NaErO2 [R-3m] by r2SCAN -> mean on-site force constant Φ$_{ii}$ of Na 53 N/m, mean on-site force constant Φ$_{ii}$ of Er 270 N/m, mean on-site force constant Φ$_{ii}$ of O 152 N/m